{"formula": "(101) surface of α-cristobalite SiO2 with 4.9 single Si-OH groups per nm²", "case": "reaction O-[C3H9Si]* + MoO2Cl2 → O-MoOCl2(O[C3H9Si])* at a full inhibitor layer of (dimethylamino)trimethylsilane (bound by SiMe3(NMe2) + H* → SiC3H9* + C2H7N; 2.5 per nm²), A = 1.63 nm² per cell", "xc": "r²SCAN+rVV10", "remark": "not checked against measurements", "apparent activation energy relative to the separated reactants [eV]": 1.43, "activation energy from the adsorbed state [eV]": 1.85, "E(adsorbed products) − E(separated reactants) [eV]": -0.52}
{"formula": "amorphous Al2O3 with 7.2 OH per nm²", "case": "reaction O-H* + MoOF4 → O-MoOF3* + HF at a full inhibitor layer of acetylacetone (enol) (bound by Hacac + OH* → C5H7O2* + H2O; 3.6 per nm²), less one molecule per cell,, 1.11 nm² cell", "xc": "optB88-vdW//r²SCAN+rVV10", "remark": "not checked against measurements; one patch of a glass that a learned potential made; the slab has a lower form; the top may be a constrained point on the way into the layer", "apparent activation energy relative to the separated reactants [eV]": -0.57, "shift of the transition-state energy by the inhibitor, inhibited less uninhibited surface, each at its best site [eV]": 0.64}
{"formula": "clean Ru(0001)", "case": "reaction Ru(dmbd)(CO)3 → Ru(dmbd)(CO)2* + CO* (Ru(dmbd)(CO)3 = tricarbonyl(2,3-dimethylbutadiene)ruthenium) at a full inhibitor layer of bis(dimethylamino)dimethylsilane (bound by SiMe2(NMe2)2 → SiC6H17N2* + ½ H2; 1.9 per nm²), A = 1.57 nm² per cell", "xc": "r²SCAN+rVV10", "remark": "not checked against measurements; the inhibitors move aside, over an unknown barrier; the top may be a constrained point on the way into the layer", "apparent activation energy relative to the separated reactants [eV]": 0.71}
{"formula": "amorphous HfO2 film surface with an areal OH density of 6.7/nm²", "case": "reaction [C4H4N]* + Hf(NMe2)4 → NMe2* + [C4H4N]Hf(NMe2)3 (Hf(NMe2)4 = tetrakis(dimethylamido)hafnium) at a full inhibitor layer of pyrrole (bound by pyrrole + OH* → C4H4N* + H2O; 3.3 per nm²), less one molecule per cell,, A = 1.19 nm² per cell", "xc": "ωB97M-V//r²SCAN+rVV10", "remark": "not checked against measurements; from a constrained structure, not a true saddle; one patch of a glass that a learned potential made; the products lie above the transition state", "apparent activation energy relative to the separated reactants [eV]": -0.75}
{"formula": "amorphous Si3N4 with 4.3 NH2 and 4.3 NH per nm²", "case": "reaction N-H* + MoO2(acac)2 → N-MoO2(acac)* + Hacac (MoO2(acac)2 = bis(acetylacetonato)dioxomolybdenum) at a full inhibitor layer of acetic acid (bound by AcOH + NH2* → C2H3O2* + NH3; 4.3 per nm²), 1.16 nm² cell", "xc": "HSE06-D3(BJ)//r²SCAN+rVV10", "remark": "not checked against measurements; an unconfirmed saddle; its edge-sharing tetrahedra may be unusually reactive; one patch of a glass that a learned potential made; the slab has a lower form", "apparent activation energy relative to the separated reactants [eV]": 1.18, "activation energy from the adsorbed state [eV]": 2.29, "shift of the transition-state energy by the inhibitor, inhibited less uninhibited surface, each at its best site [eV]": 1.88}
{"formula": "bare W(110)", "case": "reaction Hf(NEtMe)4 → Hf(NEtMe)3* + NEtMe* (Hf(NEtMe)4 = tetrakis(ethylmethylamido)hafnium) at a full inhibitor layer of 3-hexyne (bound by hexyne → C6H9* + ½ H2; 3.4 per nm²), less one molecule per cell,, 1.48 nm² cell", "xc": "optB88-vdW//r²SCAN+rVV10", "remark": "not checked against measurements; from a constrained structure, not a true saddle", "apparent activation energy relative to the separated reactants [eV]": 4.07, "activation energy from the adsorbed state [eV]": 5.30, "shift of the transition-state energy by the inhibitor, inhibited less uninhibited surface, each at its best site [eV]": 6.75}